Computed values

Formula	System	Theory	Remark	Result
amorphous InGaZnO4 (quenching rate = 270 K/ps) containing one interstitial O2 molecule	at a site beside a void where it rests at charge 0 as a triplet O2 molecule, with O bonded to no metal, and O bonded to no metal, Fermi level at the conduction band minimum, against O2 gas	HSE06 (relaxed in HSE06)	a learned potential made the glass; not checked against measurements, and a related check on crystals missed; without dispersion; one site in one model	formation energy at charge 0 0.49 eV
an O vacancy near the interface of amorphous HfO2 on monolayer MoS2	5.2 Å into the amorphous HfO2 from interface 1, at a site bonded to 4 Hf	HISS	one site in one model; shallow levels aren't counted; a nearby site is lower; a lower state of another sort isn't counted; a lower structure may be missing	charge state of lowest formation energy for EF from Ev to Ec of monolayer MoS2 2 e
hydrogen-covered silicon (110)	band of the bend of SiH bonded to three Si (4 modes per cell) at the reacting site before the step H* + H* → H2(g) (at two bonded surface atoms (Si-H and Si-H)), 1.3 nm² cell	PBEsol	not checked against measurements	IR band intensity per simulation cell (electric field along the surface normal) 1.8 km/mol
β-Si3N4(0001) with 6.0 F and 6.0 NH per nm²	O atom (in C4H10AlO; bonded to C and Al) of reacted AlMe2(OiPr) (split into C4H10AlFO (with F from the slab, on F) and CH3 (on Si)), coverage 0.67 per nm²	HSE06 ΔSCF on r2SCAN+rVV10 geometries	its lab check passed, but had no case like this; other products may be lower	O 1s XPS peak position on a binding-energy scale zeroed at the adsorbate-free surface's vacuum level and calibrated with one measured line 536.02 eV
tetragonal (P42/nmc) HfO2 with Al on 12.5% of the cation sites and compensating vacancies on 3.12% of the O sites, with the dopants filling adjacent cation planes in turn, normal to the polar phase's c axis	stress-free, Hf28Al4O62 cell	r2SCAN+rVV10	the tetragonal cell is distorted, and is tetragonal only on average	average Bader charge of Al 2.58 e; average Bader charge of Hf 2.73 e; average Bader charge of O -1.40 e
gaseous BCl2(OEt)	name: dichloro(ethoxy)borane	binary-encounter-Bethe (BEB) theory on Hartree-Fock orbitals with an ωB97M-V threshold	not checked against measurements	peak electron-impact TICS 13.8 Å²; E(σ_max) for electron-impact ionization 78 eV
the gas-phase dissociation CCl3Br⁺ (in loosely held pieces) → CCl2Br + Cl⁺	-	ωB97M-V//ωB97X-D3(BJ)	not checked against measurements	0 K dissociation energy 5.95 eV
the gas-phase oxidative addition RhCp(CO) + SiH2Cl2 → RhH(SiHCl2)Cp(CO)	-	ωB97X-D3(BJ)	-	Hirshfeld charge at the Rh center of the product 0.24 e